Calculations on Sr2OTe (P4/nmm) with derived from DFT (r2SCAN) yield an E_g (r2SCAN starting point of G0W0) of 2.40 eV. With derived from DFT (r2SCAN), we obtain for CuZn2AlSe4 (Pmn21) an E_g (r2SCAN starting point of G0W0) of 1.58 eV.